Calculated properties

DFT (PBEsol) predicts that triclinic Sn8RhIr5 [P1, triclinic] has a V/N of 20 Å^3/atom. PET-MAD-S 1.6 (machine-learned potential) predicts that Ba2SrCu3As3 [R32] has a bulk modulus B_0 of 57 GPa. r2SCAN meta-GGA gives BaSrHgBi2 [Cmc21] an E_form of -0.9 eV/atom. HISS predicts that a Cr-for-Sc substitution (Cr_Sc) in orthorhombic InScMgS4 [Imma, orthorhombic] (1 in 4) has a calculated widest gap in the density of states around E_F of 2.249 eV, a calculated energy of the lowest unoccupied state relative to the highest occupied state of 2.249 eV, a net spin magnetic moment per cell of 3 μB and a maximum site-projected spin moment of 3.004 μB.